Computed values

Compound  Space group  Case  Theory  Remark  Result
Mg4Sc4ZnCu  Cmmm  -  GGA-PBEsol  -  mean density of states in a window of roughly ±0.2 eV centred on EF 1.088 states/eV per atom
CsRbH2I4  I422  -  HSE  doubtful  orientationally averaged effective hole mass (harmonic average) 0.952 m_0
Tl2SCl6  Immm  -  PET-MAD-S 1.6 (machine-learned potential)  without LO-TO splitting  highest-frequency Γ mode without LO–TO splitting 356 cm⁻¹
In3Ga3As2Bi4  Pmm2  keeping the In3Ga3As2Sb4 lattice  EV93  -  mean density of states in a window of roughly ±0.4 eV centred on EF 0.076 states/eV per atom
Ba2O5I  C2  keeping the Sr2O5I lattice  r²SCAN  -  mean density of states in a window of roughly ±0.2 eV centred on EF 0.495 states/eV per atom
Ba3CaSi8  R32  -  r²SCAN  -  ρ_calc 3.831 g/cc; mean nearest-neighbour (NN) spacing 2.710 Å; cell parameter a 9.367 Å; unit-cell edge length c 11.58 Å; average distance from Ba to its 8 nearest neighbors 3.378 Å; average distance from Ca to its 8 nearest neighbors 3.273 Å
BSe  R-3m  +1.6% biaxial strain in the (0001) plane, other dimensions held  DD-r2SCANH  doubtful: a control may not isolate what it is meant to, or may not be quite as described  calculated energy band gap 2.66 eV
Al4Sb3As  Pm-3m  -  LDA  doubtful: the cell and its end members may not have kept one structure  mixing energy relative to AlAs and AlSb in the Fm-3m structure 47.80 meV/atom